{"formula": "cluster of 4 iridium atoms on the (101) face of α-cristobalite SiO2 bearing 4.9 NH2 groups per square nanometer", "case": "lowest flat-lying form", "xc": "r2SCAN+rVV10", "remark": "may include a change of the surface itself; the surface is metastable, as it has a lower form", "minimum Ir–Ir distance within the cluster [Å]": 2.39, "nearest-neighbor distance to a surface N atom [Å]": 2.09, "net Bader charge of the cluster [e]": -0.31, "cluster net spin magnetic moment from Hirshfeld analysis [Bohr magnetons]": 3.9, "adhesion energy relative to the free cluster frozen in its supported geometry (positive = bound) [eV]": 4.23}
{"formula": "pair of neutral Y and Ir atoms in vacuum", "case": "lowest electronic state found, head-on collision, by centre-of-mass energy", "xc": "scalar-relativistic MP2", "remark": "not checked against measurements; lacks spin-orbit coupling, which matters here", "turning-point distance for a collision energy of 30 eV [Å]": 1.379, "turning-point distance for a collision energy of 100 eV [Å]": 1.163}
{"formula": "CH3CH2CC adsorbate on the Co/Si-terminated CoSi2(110) facet", "xc": "RPBE//rev-vdW-DF2", "remark": "the same calculation in rev-vdW-DF2 missed its lab check", "formation energy with CH4(g) and H2(g) as reference states [eV]": 5.18}
{"formula": "Ru", "sg": "P6_3/mmc", "case": "free-standing (11-20) nanofilm (thickness 1.35 nm), 10 atomic layers, 300 K, current along [1-100]", "xc": "PBEsol on rescaled r2SCAN geometries", "remark": "not checked against measurements; functionals differ widely on its moments", "ballistic electrical conductance per unit transverse length [G₀/nm]": 14.6, "Sharvin conductance per unit cross section GSh/A [×10¹⁵ S/m²]": 0.842, "(G_bal/A)/(G_bal/A)_bulk": 0.594, "(σ/τ)/(σ/τ)_bulk at equal constant τ": 0.243, "majority-spin fraction of the ballistic conductance [%]": 49}
{"formula": "Al3Ti", "sg": "I4/mmm", "case": "substitutional iron on the titanium site", "xc": "optB86b-vdW on r2SCAN geometries", "remark": "not checked against measurements", "defect formation energy of dissolved Fe, chemical potentials fixed by bulk Fe and bulk Ti [eV]": 1.25}
{"formula": "free-standing ZrO2 slab (parent phase: polar orthorhombic Pca21, orientation: (011), cation layers: 8)", "case": "polar axis c, with 2 × (OH⁻ added on the positive face and H⁺ added on the negative face) per 38 Å² cell", "xc": "r2SCAN on r2SCAN+rVV10 geometries", "remark": "not checked against measurements; sensitive to the arrangement of H", "vacuum level of the positively polarized surface relative to the negatively polarized surface [eV]": 0.56}
{"formula": "free-standing Hf0.5Zr0.5O2 slab (parent phase: polar orthorhombic Pca21, orientation: (111), cation layers: 5)", "case": "polar axis c, Hf and Zr in alternate planes, with 4 H2O taken up on each face and 1 × (H⁺ taken off on the positive face and H⁺ added on the negative face) per 45 Å² cell", "xc": "r2SCAN+rVV10", "remark": "not checked against measurements", "average M–(μ_2-OH) bond length at the P− surface [Å]": 2.21, "mean Bader charge of μ_2-OH on the face at the negative end of the polarization [e]": -0.70, "mean Bader charge of H2O bound to no cations (at the polarization's negative face) [e]": -0.02, "average cation–H2O bond length for 1-fold coordinated H2O on the negative polar surface [Å]": 2.32, "mean net charge from Bader analysis of H2O with 1 cation neighbour on the polarisation's negative face [e]": 0.01}
{"formula": "C in place of one Ni atom 0.7 Å below the Si-terminated NiSi2(111) surface", "case": "C relaxes off the site", "xc": "rev-vdW-DF2", "height of the carbon atom over the uppermost atoms of the pristine surface [Å]": -1.27, "off-site displacement of C [Å]": 0.83, "nearest-neighbor C–Si distance [Å]": 1.90, "Bader effective charge of C [e]": -2.55, "maximum displacement of the host atoms [Å]": 0.78}
{"formula": "GaN in the flat-layer P6_3/mmc-type hexagonal structure (planarity imposed), with Ca on 4.17% and Hf on 4.17% of cation sites", "case": "stress-free, one quasi-random Ga44Ca2Hf2N48 cell", "xc": "r2SCAN+rVV10", "effective coordination number (ECN) of N": 3.6, "mean bond length at N sites [Å]": 1.962}
{"formula": "In-Ga-Zn oxide (amorphous, 1:3:6 metal atomic ratio)", "case": "O atom (bonded to 2 Ga and 1 Zn at 1.81 to 2.03 Å), defect-free, quenched sample 4", "xc": "HSE06 on r2SCAN geometries", "remark": "such values missed their lab check; a learned potential made the glass", "oxygen-17 quadrupolar coupling C_Q [MHz]": 5.91}
{"formula": "amorphous In-Ga-Zn oxide (In:Ga:Zn = 2:1:1)", "case": "In atom (bonded to 6 O at 2.08 to 2.47 Å), defect-free, quenched sample 3", "xc": "HSE06 on r2SCAN geometries", "remark": "such values missed their lab check, which had only other elements; a learned potential made the glass; the sign means little, as η is near 1", "¹¹⁵In quadrupolar coupling constant C_Q [MHz]": -236}
{"formula": "gaseous Zr(NMe2)(OH)3⁺", "case": "doublet, cation of: (dimethylamido)trihydroxozirconium", "xc": "ωB97X-D3(BJ)", "distance between Zr and N [Å]": 2.252, "distance from central Zr to ligand O [Å]": 1.897, "smallest ∠(N–Zr–O) [deg]": 102, "largest N–Zr–O bond angle [deg]": 104, "smallest O–Zr–O bond angle [deg]": 114, "largest ∠O–Zr–O [deg]": 116}
{"formula": "Si2H6 adsorbed on bare β-Ga2O3(010)", "case": "coverage 0.73 per nm², intact", "xc": "RPBE-D3//r2SCAN+rVV10", "remark": "not checked against measurements; the surface is metastable, as it has a lower form; at best metastable, as a reacted form is lower in r2SCAN+rVV10", "adsorption energy, defined as E(adsorbate/surface) − E(surface) − E(free adsorbate) [eV]": -0.76}
{"formula": "bare TiN(100)", "case": "reaction [C2H3O2]* + MoO2Br2 → Br* + [C2H3O2]MoO2Br* at a full inhibitor layer of acetic acid (bound by AcOH → C2H3O2* + ½ H2; 5.6 per nm²), 1.78 nm² cell", "xc": "rev-vdW-DF2//r2SCAN+rVV10", "remark": "not checked against measurements; from a constrained structure, not a true saddle; the adsorbed precursor is ionized, so this holds only at about one per cell; the constraint may raise the top", "activation barrier from the adsorbed state [eV]": 1.45}
{"formula": "the gas-phase dissociative ionization e⁻ + HC3N → C2H⁺ + CN + 2 e⁻", "case": "parent molecule: cyanoacetylene", "xc": "ωB97M-V//ωB97X-D3(BJ)", "0 K thermochemical threshold energy [eV]": 18.32}
{"formula": "splitting of adsorbed CHCHC into adsorbed CCHC and one hydrogen adatom on the silicon-terminated (210) face of TiSi (axis lengths b < c < a)", "xc": "RPBE//rev-vdW-DF2", "forward activation barrier from the adsorbed reactant [eV]": 1.13}
{"formula": "Si(100)-2×1 with the dangling bond of every dimer atom saturated by one H", "case": "etch step (*O)(*Si)(*SiH)SiH + F2(g) → (*O)(*SiH)SiHF + *SiF (F2 breaking the Si-Si back bond; O inserted in one of its back bonds), 1.18 nm² cell", "xc": "r2SCAN+rVV10", "remark": "not checked against measurements", "energy of reaction (infinitely separated reactants to product) [eV]": -7.71}
{"formula": "Hf(HI)(NH)I3 adsorbate on the Hf/N-terminated HfN(100) facet", "xc": "rev-vdW-DF2", "remark": "this method missed its lab check; the program warned about an electronic state; some starts fell apart, so it may be short-lived", "ΔEf [Hf(s), HI(g), NH3(g), H2(g) reference] [eV]": -9.41}
{"formula": "In-Ga-Zn oxide (amorphous, 1:2:1 metal atomic ratio)", "case": "Ga atom (bonded to 4 O; 3.52 Å from the defect) at an O vacancy holding one H (charge +1; as H on metal; the missing O was bonded to 1 In, 1 Ga and 1 Zn; nearest metals Ga at 1.7 Å, Zn at 1.9 Å, In at 2.9 Å, Zn at 3.5 Å and Ga at 3.5 Å)", "xc": "LAK on r2SCAN geometries", "remark": "such values missed their lab check; a learned potential made the glass; includes a lasting rearrangement of the glass", "NQCC C_Q for Ga-71 [MHz]": 7.9}
{"formula": "pair of neutral Al and Pt atoms in vacuum", "case": "lowest electronic state found, spin-unrestricted", "xc": "scalar-relativistic r2SCAN", "Nα − Nβ at R = 2 Å": 1}
{"formula": "BeTe", "sg": "F-43m", "case": "1/6[11-2](111) slip, in the glide set", "xc": "HSE06 on r2SCAN geometries", "remark": "not checked against measurements", "unstable stacking energy, atoms relaxed only perpendicular to the fault plane [mJ/m²]": 873, "GSFE at full slip (normal relaxation only) [mJ/m²]": 27.2}
{"formula": "benzene adsorbed on β-Si3N4(0001) with 6.0 NH2 and 6.0 NH per nm²", "case": "coverage 0.67 per nm², intact", "xc": "RPBE-D3//r2SCAN+rVV10", "remark": "not checked against measurements", "adsorption energy, defined as E(adsorbate/surface) − E(surface) − E(free adsorbate) [eV]": -0.39}
{"formula": "C dangling bond (backed by three Si, a C adatom on the hollow site) near the interface of SiO2 on the polar faces of 4H-SiC (model 4)", "case": "0.5 Å into the amorphous SiO2 from interface 1, the Si face, (0001), of 4H-SiC against SiO2, total charge 0, reaction: C• + H2 → C-H + H", "xc": "RPBE", "remark": "one path at one site in one model; the released atom ends up bonded, not free; the same calculation in HSE06 missed its lab check", "initial-state energy on the reaction path, measured from the bare neutral dangling bond and isolated H2 [eV]": 0.30, "transition-state energy relative to the isolated neutral dangling bond and gas-phase H2 [eV]": 0.69, "energy of the reaction-path end point relative to the neutral dangling bond and H2 at infinite separation [eV]": -1.70, "reaction energy for infinitely separated reactants and products [eV]": 0.14}
{"formula": "Zn/Mo co-doped zinc-blende AlN (6.25% Zn and 2.08% Mo, as fractions of cation sites)", "case": "stress-free, one quasi-random Al44Zn3MoN48 cell", "xc": "HSE06 on r2SCAN+rVV10 geometries", "remark": "not checked against measurements", "energy difference from the wurtzite phase, E − E_wurtzite [meV per formula unit]": 33.3}